We ran PBEsol on an Al2 Au5 Zn2(001) slab [C2/m, #12] (film thickness 15.5 Å) and found that its N(E) within ~0.2 eV of E_F is 0.250 states/eV per atom. We ran r²SCAN+D3(BJ) on the (100) surface of SrCa2Cu9 [C2/m] (8.4 Å film) (remark: doubtful: the k-mesh, or the interpolation on it, may be too coarse) and found that its N(E) within ~0.2 eV of E_F is 0.378 states/eV per atom.